First-principles data

With DFT-HSE06, we obtain for Hf-site La neighboring Hf-site W in HfZrO4 (Pc) (polar orthorhombic phase, Hf and Zr in alternate (001) planes, charge -1, spin 1, about C1 symmetry, nucleus: Zr with 7 O at 2.03 to 2.26 Å, 3.45 Å from the atom with the most spin) (remark: hardly checked against measurements for such a metal; the isotropic part lacks core polarization) an anisotropic component (A∥ − A_iso)/2 of the ⁹¹Zr hyperfine tensor of -0.34 MHz. With DFT-r2SCAN, we obtain for interstitial-type O defect near the boundary of non-crystalline Hf0.5Zr0.5O2 on non-crystalline SiO2 (5.8 Å into the amorphous Hf0.5Zr0.5O2 from interface 2, bonded to 2 O at charge +2, bonded to 1 Hf + 2 Zr at charge -2) (remark: one site in one model; a metastable level in HSE06; its depth differs with its charge; the same calculation in HSE06 missed its lab check) a trap energy E_T − E_V for the 0/-1 transition, with respect to the a-Hf0.5Zr0.5O2 valence band of 1.46 eV. With PBEsol on HSE06 geometries, we obtain for As on Ge's site next to a vacancy of Ge in rutile GeO2 (P42/mnm) (charge -2, spin 1/2, about C1 symmetry, nucleus: Ge with 6 O at 1.87 to 1.92 Å, 1.92 Å from the atom with the most spin) a ⁷³Ge NQCC (eQV_zz/h) of 9.73 MHz and a site spin magnetisation (Voronoi-cell integration) of -0.006 electrons. Calculations on a C atom (bonded to H and 2 C) of intact adsorbed hexafluoroacetylacetone (enol) on hydroxylated monoclinic HfO2(001) surface (7.6 bridging OH/nm²) (coverage 0.95 per nm²) with r2SCAN+rVV10 (remark: at best metastable, as a reacted form is lower) yield a d_C-H of 1.08 Å, a smallest bonded C–C distance of 1.35 Å, a C-C bond length (max) of 1.50 Å and a height relative to the topmost heavy atom of the surface before adsorption of 2.0 Å. With DFT-HSE06, we obtain for the Ge–vacancy pair in diamond (C) (charge +1, spin 1/2, about C2h symmetry, nucleus: C with 4 C at 1.53 to 1.56 Å, 1.53 Å from the atom with the most spin, mean of 2 alike) an isotropic ¹³C hyperfine coupling constant of -8.07 MHz, an axial component b of the carbon-13 hyperfine tensor (A∥ = a + 2b) of 0.78 MHz, a site spin magnetisation (Voronoi-cell integration) of -0.001 electrons, a s contribution to the site's PAW-sphere spin magnetisation of -0.001 electrons and a PAW-sphere p spin population of the atom of -0.003 electrons. Calculations on an O atom (bonded to 2 Ga and 1 Zn; 2.95 Å from the defect) at interstitial H (charge -1; as H on metal; nearest metals Ga at 1.7 Å, Zn at 1.9 Å, Zn at 2.6 Å, Ga at 3.1 Å and Ga at 3.3 Å) in amorphous In-Ga-Zn-O (In:Ga:Zn = 1:4:1) with DFT-r2SCAN (remark: not checked against measurements; a learned potential made the glass; usually not the lowest form at this charge; without the cell's charged background, about 0.2 eV higher per unit of positive charge; with the core hole its sign may differ) yield an initial-state oxygen 1s core-electron binding energy minus its mean value in the film without defects of -0.36 eV and a defect-induced initial-state shift in the O 1s binding energy of the same atom of -0.17 eV. Calculations on Ga-site Fe neighboring Ga-site Mg in hexagonal GaN (charge -1, Cs symmetry, local vibrational mode: the highest of 3, in a phonon gap) with DFT-r2SCAN (remark: its lab check passed, but had no case like this) yield a harmonic vibrational wavenumber of 374 cm⁻¹ and a vibrational frequency in the harmonic approximation with magnesium-26 rather than magnesium-24 in the defect center of 368 cm⁻¹. Calculations on an O atom (bonded to 4 Zn; 2.92 Å from the defect) at an O vacancy holding two H (charge +2; as one H on metal and a hydroxyl; the missing O was bonded to 4 Zn; nearest metals Zn at 1.9 Å, Zn at 1.9 Å, Zn at 2.3 Å, Zn at 2.9 Å and Zn at 3.1 Å) in amorphous oxide of Ga and Zn in the atomic ratio 1:5 with LAK on r2SCAN geometries (remark: such values missed their lab check; a learned potential made the glass) yield a nuclear quadrupole coupling constant C_Q of ¹⁷O of -2.00 MHz. With DFT-r2SCAN, we obtain for TaC (Fm-3m) (in shear on (111) along [11-2], other stresses relaxed) an elastic strain energy per atom at a shear strain of 1.4% of 1.8 meV per atom, an elastic strain energy per atom at a shear strain of 3.5% of 11.3 meV per atom, an elastic strain energy per atom at a shear strain of 7% of 44.1 meV per atom and an elastic strain energy per atom at a shear strain of 10.5% of 96.1 meV per atom. Calculations on the ligand transfer F* + CCl4 → Cl* + CFCl3, which hands Cl to a top Al atom (originally bonded to 4 F and 2 O) on a-AlOF (1.39 nm² cell) with rev-vdW-DF2//r2SCAN+rVV10 (remark: r2SCAN+rVV10 missed its lab check on barriers; a higher saddle may lie on the way; one site of one small amorphous model; the starting site has a lower form) yield an activation barrier relative to the adsorbed state of 1.17 eV, an energy of the TS referenced to the separated reactants of 0.73 eV and an E_a,reverse relative to an intermediate of 0.04 eV. Calculations on Cl on O's site next to a vacancy of O in monoclinic ZrO2 (P21/c) (charge +2, spin 1/2, on the O site with 3 Zr at a mean 2.09 Å and the O site with 3 Zr at a mean 2.09 Å, about C1 symmetry, nucleus: Zr with 6 O at 2.05 to 2.27 Å, with the most spin) with PBEsol on HSE06 geometries yield a site spin magnetisation (Voronoi-cell integration) of 0.225 electrons. With HSE06 on r2SCAN geometries, we obtain for an O atom (bonded to 3 In; 3.58 Å from the defect) at interstitial H (charge -1; as a hydroxyl; nearest metals In at 2.6 Å, In at 2.7 Å, In at 2.7 Å, In at 2.8 Å and In at 2.9 Å) in a-In2O3 (remark: such values missed their lab check; a learned potential made the glass; it may ionize in a larger cell; metals trap two of the electrons, and in HSE06 such forms are almost never as stable as charge +1; includes a lasting rearrangement of the glass) a nuclear quadrupole coupling constant C_Q of ¹⁷O of 5.64 MHz. With DFT-PBEsol, we obtain for Mg_3 cluster on α-cristobalite SiO2(101) functionalized with F at 4.9 per nm² (lowest form found, unreacted with the surface) (remark: the same calculation in r2SCAN+rVV10 missed its lab check; the flat form isn't level) an energy gain per atom on clustering of isolated adatoms (positive if clustering is favourable) of 0.21 eV, a binding energy of one atom to the rest of the adsorbed cluster, relative to an isolated adatom (positive if bound) of 0.49 eV, an excess energy per atom relative to the bulk metal of 1.45 eV and an E_b/n relative to isolated gas-phase atoms (positive = bound) of 0.27 eV. Calculations on a shorted capacitor of polar (Pca21) ZrO2 (111) between Ru(0001) electrodes (6 cation planes thick, hcp Ru strained to fit the film, abrupt single-domain model, polarization counted from cubic fluorite, with 1/2 N added for each outermost cation at its top interface, polarized toward the top interface) with RPBE on r2SCAN+rVV10 geometries (remark: not checked against measurements) yield a Φ_n(top interface) − Φ_n(stoichiometric top interface) of 0.17 eV. With r2SCAN+rVV10//rev-vdW-DF2, we obtain for CH3OH* → CH3* + OH* on PF3-precovered Mo(110) (3.6 PF3/nm²) (1.12 nm² cell) (remark: not checked against measurements) an energy of reaction with all species adsorbed separately of -1.95 eV. Calculations on an ordered monolayer of the thiol C11H22S (R-SH → RS* + H*, R = undec-10-enyl, H* on a surface anion) on unpassivated (110) face of rutile-structured TiO2 (5.23 molecules per nm², 2 per cell) with BEEF-vdW on rev-vdW-DF2 geometries (remark: not checked against measurements; sensitive to the slab's thickness; not every molecule is bonded to the surface; protons moved, so the layer isn't quite the equation's product) yield an average reaction energy per adsorbate (uncoated surface and gas as reference, negative = favourable) of -0.92 eV. Calculations on the removal of one surface atom as SiCl3(g) on initially adsorbate-free p(2×2) buckled-dimer Si0.5Ge0.5(100), bearing 9.8 adsorbed Cl atoms per nm² (1.23 nm² cell) with rev-vdW-DF2//r2SCAN+rVV10 (remark: not checked against measurements; a rebuilt layer, which a real surface needn't reach; an upper bound; one random arrangement of the alloy) yield a removal energy at the easiest site found, with any ligands taken from the surface of 2.21 eV. With ωB97M-V/C-PCM//B3LYP-D4, we obtain for the Ge–N hydrolysis step in wet etching of surface-oxidized germanium nitride by pure water (GeF3-NHGe(OH)3 cluster) (3 further explicit waters, in pure water, associative path) (remark: this method missed its lab check) a ΔG_IM4 relative to the sum of the isolated reactants (adduct, T = 25 °C) of -46.1 kJ mol⁻¹, a free-energy difference at 25 °C (fifth transition state, with Ge–N cleavage, minus separated reactants) of -16.7 kJ mol⁻¹ and a ΔG_PC relative to isolated reactants (T = 25 °C) of -61.3 kJ mol⁻¹. With r2SCAN+rVV10, we obtain for a Cl atom (in ClMoO2; bonded to Mo) of reacted MoO2Cl2 (split into ClMoO2 (on Si) and Cl (on Si)) on bare Si(100) in the p(2×2) buckled-dimer reconstruction (coverage 0.85 per nm²) (remark: other products may be lower) a d_Cl-Mo of 2.25 Å and a height relative to the topmost heavy atom of the surface before adsorption of 3.3 Å. With DFT-r2SCAN, we obtain for a Zn atom (bonded to 6 O; 3.43 Å from the defect) at an O vacancy holding two H (charge +2; as one H on metal and a hydroxyl; the missing O was bonded to 2 Ga and 2 Zn; nearest metals Ga at 1.7 Å, Ga at 2.3 Å, Zn at 2.4 Å, Zn at 2.5 Å and Ga at 3.5 Å) in amorphous oxide of Ga and Zn in the atomic ratio 2:1 (remark: not checked against measurements; a learned potential made the glass; without the cell's charged background, about 0.2 eV higher per unit of positive charge; with the core hole its sign may differ) an initial-state zinc 1s core-electron binding energy minus its mean value in the film without defects of 0.21 eV and a defect-induced initial-state shift in the Zn 1s binding energy of the same atom of 0.18 eV. Calculations on an O atom (bonded to 3 In and 1 Zn at 2.07 to 2.19 Å) in amorphous oxide of In and Zn in the atomic ratio 2:1 (defect-free, quenched sample 6) with HSE06 on r2SCAN geometries (remark: such values missed their lab check; a learned potential made the glass) yield a nuclear quadrupole coupling constant C_Q of ¹⁷O of 2.23 MHz. Calculations on an O vacancy in amorphous Ga2O3 (mean over sites) with HSE06 (relaxed in HSE06) (remark: a learned potential made the glass; not checked against measurements; the RPA puts such levels lower in energy) yield a (2+/0) charge transition level below the CBM of 0.53 eV and an E_CBM − ε(+2/0), with any energy-lowering hop made in each charge state of 0.36 eV. With binary-encounter-Bethe (BEB) theory on G0W0 levels//ωB97X-D3(BJ), we obtain for gaseous BiPh2 (name: diphenylbismuth) (remark: this method missed its lab check) a maximum total ionisation cross section by electron impact of 34.0 Å². Calculations on C2H2 adsorbed on Si-terminated ZrSi2(021) (c < a < b) with rev-vdW-DF2 yield a vibrational zero-point energy change accompanying adsorption of 0.11 eV, a q_Bader(ads) of -1.51 e, a work-function difference between the surface with and without the adsorbate, one adsorbate per 0.92 nm² of -0.38 eV and a maximum harmonic vibrational wavenumber of the adsorbate of 3008 cm⁻¹.